Calculated properties

When ZrAu2In in Pmmm is calculated with DFT-LDA, the formation enthalpy is -0.44 eV atom⁻¹.

We ran DFT (PBEsol) on CaMgZnAl in F-43m and found that its formation enthalpy is -0.15 eV atom⁻¹.

We ran r2SCAN meta-GGA on Mo3Rh2Pt in P4/mmm and found that its formation enthalpy is -0.22 eV atom⁻¹.

We ran LAK on ordered In0.2Al0.8N in Imm2 (remark: doubtful: it includes the strain energy of another functional's geometry) and found that its formation enthalpy is -1.26 eV atom⁻¹.

When Cs2MgPbTe4 in I-42m is calculated with DFT (PBEsol), the formation enthalpy is -0.67 eV atom⁻¹.

We ran MS2 on Zr3Ir2AgAl3 in P-62m (remark: doubtful: it includes the strain energy of another functional's geometry) and found that its formation enthalpy is -0.71 eV atom⁻¹.

When Ta4NbWC3 in P3m1 is calculated with DFT-LDA, the formation enthalpy is -0.52 eV atom⁻¹.

When ZrWSn2Se4S4 in P-1 is calculated with r²SCAN+D3(BJ)-ATM, the formation enthalpy is -0.74 eV atom⁻¹.

When TiIrRuSn in I-4m2 is calculated with DFT-LDA, the formation enthalpy is -0.54 eV atom⁻¹.

When V6Cu3Ag in Amm2 is calculated with N12, the formation enthalpy is 0.13 eV atom⁻¹.

When Hg3Zn3Se2S2Te2 in Cm is calculated with DFT (PBEsol), the formation enthalpy is -0.36 eV atom⁻¹.

We ran r2SCAN meta-GGA on ScZnAg2 in P4mm and found that its formation enthalpy is -0.18 eV atom⁻¹.

We ran DFT (PBEsol) on BaWO3 in Pm-3m and found that its formation enthalpy is -2.48 eV atom⁻¹.

When W2GeC in P63/mmc is calculated with optB88-vdW, the formation enthalpy is 0.15 eV atom⁻¹.

When LaRuRh2B in P4/mmm is calculated with LDA+SOC (remark: doubtful: it includes the strain energy of another functional's geometry), the formation enthalpy is -0.46 eV atom⁻¹.

When LaYTl2Te2S2 in P2/m is calculated with r2SCAN meta-GGA, the formation enthalpy is -1.45 eV atom⁻¹.

When Ir4P4TeSe3 in R3 is calculated with mBEEF, the formation enthalpy is -0.56 eV atom⁻¹.

We ran DFT (PBEsol) on ScGaAlN3 in I4mm and found that its formation enthalpy is -1.14 eV atom⁻¹.

When Hg3Zn2STe4 in Cm is calculated with r2SCAN meta-GGA, the formation enthalpy is -0.35 eV atom⁻¹.

We ran r²SCAN+rVV10 on ordered Cd0.75Zn0.25Se in R3m and found that its formation enthalpy is -0.73 eV atom⁻¹.

When ReFe4 in I4/mmm is calculated with SCAN (remark: doubtful: it includes the strain energy of another functional's geometry), the formation enthalpy is -0.03 eV atom⁻¹.

When Mo3Co in Pm-3n is calculated with MS1, the formation enthalpy is 0.08 eV atom⁻¹.

When sulvanite-type Cu3VTe4 in P-43m is calculated with r2SCAN meta-GGA, the formation enthalpy is -0.31 eV atom⁻¹.

We ran HSE06 hybrid DFT on La4Te2Se2HF3 in Cm and found that its formation enthalpy is -2.72 eV atom⁻¹.

When Pd2Ni3In3 in P-62m is calculated with r2SCAN meta-GGA, the formation enthalpy is -0.15 eV atom⁻¹.

We ran DFT (PBEsol) on NaAgIn2Se3Te in P1 and found that its formation enthalpy is -0.51 eV atom⁻¹.

When MgAu2S4 in I41/a is calculated with PET-OMat-S (machine-learned potential), the formation enthalpy is -0.38 eV atom⁻¹.

We ran optB88-vdW on Ag2B in Pnnm (remark: doubtful: it includes the strain energy of another functional's geometry) and found that its formation enthalpy is 0.80 eV atom⁻¹.

When PdPtSb2 in P-3m1 is calculated with r2SCAN meta-GGA, the formation enthalpy is -0.45 eV atom⁻¹.

When MgGaAlS3Te in P1 is calculated with DFT (PBEsol), the formation enthalpy is -0.90 eV atom⁻¹.

When Y4LaAl5 in P4/mmm is calculated with DFT (PBEsol), the formation enthalpy is -0.42 eV atom⁻¹.

When RhAsTe in P2_13 is calculated with DFT (PBEsol), the formation enthalpy is -0.50 eV atom⁻¹.